First-principles data

crystal & symmetry & theory & result \\
\hline
CsRbNaAs & P-3m1 & r2SCAN+rVV10 & principal EFG component V$_{zz}$ at the Cs site -0.99 ×10²¹ V/m²; asymmetry parameter η of the Cs EFG tensor 0.00; absolute value of the nuclear quadrupole coupling constant of cesium 0.082 MHz; highest Cs NQR frequency 0.018 MHz; principal EFG component V$_{zz}$ at the Rb site -1.42 ×10²¹ V/m²; asymmetry parameter η of the Rb EFG tensor 0.00 \\
PuTlKBr$_{6}$ & P$\bar{3}$1c, trigonal & r2SCAN+U & K 3p PDOS per atom integrated over occupied states 6.0; normalized first moment of the occupied K 3p projected density of states about the VBM -12.25 eV; Tl 6s PDOS per atom integrated over occupied states 2.0; normalized first moment of the occupied Tl 6s projected density of states about the VBM -3.46 eV; Tl 6p PDOS per atom integrated over occupied states 0.7; Pu 6d PDOS per atom integrated over occupied states 2.3 \\